Ti3WIr2 (P4/mmm), (110) surface, 8.8 Å film by r²SCAN+rVV10 => work function Φ 4.6 eV
(010) ordered LiTe0.5S1.5 surface (P21/c), 17.0 Å thick by r²SCAN => ionization potential 6.5 eV
MoCo2Pt (I-4m2), (100) surface, 5.5 Å film by GGA-PBEsol => net spin moment 0.6 μB/atom
Sc4SbBi3 (P2/c) by TM => density of states N(E) averaged over approximately EF ± 0.4 eV 0.214 states/eV per atom
NiCu3Al (R3m) by OFR2 (remark: doubtful: it includes the strain energy of another functional's geometry) => formation energy from the elements 0.0 eV atom⁻¹
Cd2Hg2ZnS5 (I-4m2) by SevenNet-l3i5+D3(BJ) (machine-learned potential) => arithmetic mean of the Voigt and Reuss shear moduli 14.00 GPa, Hill-averaged Young's modulus 38.97 GPa, C11 83.41 GPa, C12 40.23 GPa, C13 55.02 GPa, C33 73.07 GPa
YIrAl4Si2 (P4/mmm), Zn_Al defect, substituted fraction x = 1/16 by HSE06 => density of states N(E) averaged over approximately EF ± 0.4 eV 0.239 states/eV per atom
LaCu2Al3 (P6/mmm), Pd_Cu defect, substituted fraction x = 1/18 by r²SCAN-L => density of states N(E) averaged over approximately EF ± 0.4 eV 0.317 states/eV per atom
ordered Mo0.75W0.25 (Fm-3m) by r²SCAN => arithmetic mean of the Voigt and Reuss shear moduli 135.6 GPa, Hill-averaged Young's modulus 350.8 GPa, enthalpy of mixing ΔH_mix with respect to pure Im-3m molybdenum and Im-3m tungsten -3.724 meV/atom, Hill-averaged Poisson ratio 0.294, polycrystalline P-wave velocity 6.104 km s⁻¹, polycrystalline transverse sound velocity 3.298 km s⁻¹
FrKCl2 (R-3m), (11-20) surface, 9.3 Å film by r²SCAN => ionization potential 5.8 eV
wurtzite-stannite MgCu2SiS4, Re_Si defect, substituted fraction x = 1/4 by TASK => total magnetic moment per cell 1 μB, maximum site-projected spin moment 0.617 μB
Mg2Pd3Pb (C2/m) by r²SCAN => θD^el 234.6 K
MoVSe4 (Pmma), Bi_Se defect (next to 1 Mo and 2 V), substituted fraction x = 1/16 by rVV10 (remark: doubtful: the cells may be in different spin or electronic states, so their differences needn't come from the stated change) => density of states N(E) averaged over approximately EF ± 0.4 eV 0.618 states/eV per atom
(11-20) V2Ru3Ge2 surface (R3m), 4.1 Å thick by PET-OMAD-S (machine-learned potential) => surface energy 2.0 J/m^2
CaLaPd4Ge2 (P-6m2), Sn_Ge defect, substituted fraction x = 1/8 by SG4 => density of states N(E) averaged over approximately EF ± 0.4 eV 0.579 states/eV per atom
LuAlB2O6 (R-3), Sn substituting for Al, 1 in 4 by HSE06 => substitutional energy 6.6 eV
ScAgTiSeS3 (C2/m) by TM (remark: doubtful: it includes the strain energy of another functional's geometry) => formation energy from the elements -1.2 eV atom⁻¹
ScTi4In5 (P4/mmm) by vdW-DF-cx (remark: doubtful) => density of states N(E) averaged over approximately EF ± 0.2 eV 0.925 states/eV per atom, maximum site-projected spin moment 0.000 μB
(11-20) rh-In2O3 surface, 8.3 Å thick by HSE06 => theoretical lowest direct band-gap energy E_dir 2.092 eV; vs experiment: bulk In2O3 (cubic, Ia-3): band gap 2.8 eV (direct)
(010) RuSbAs surface (P21/c), 6.4 Å thick by LDA (remark: doubtful: the gap is so narrow that the bands may be crossed or inverted) => theoretical lowest direct band-gap energy E_dir 0.178 eV
CaCoMnGe2 (I-4m2) by GGA-PBEsol => length of lattice vector a 3.926 Å, unit-cell edge length c 10.50 Å, crystal density 6.141 g/cc, mean nearest-neighbour distance 2.503 Å, shortest nearest-neighbor distance 2.362 Å
Cu2ZnO4 (R3m), V_O^× defect (site 2 of 4), pure-element reservoirs, 28-atom supercell by r²SCAN+rVV10 => defect formation enthalpy ΔHf 0.5 eV
ordered Mg0.125Zn0.875O (Cm), V_Zn^× defect (site 3 of 7), pure-element reservoirs, 32-atom supercell by r²SCAN+rVV10 (remark: doubtful: it includes the strain energy of another functional's geometry) => defect formation enthalpy ΔHf 6.2 eV
(010) PdAgS4 surface (P2/c), 7.7 Å thick by GGA-PBEsol => density of states N(E) averaged over approximately EF ± 0.2 eV 0.574 states/eV per atom